Task: estimate the HSE06@PBE result for monoclinic ordered Ga$_{0.5}$Al$_{0.5}$As [Cm] (+1.5% uniaxial strain along [100], other dimensions held).
Answer: calculated E$_g$ (direct) 1.681 eV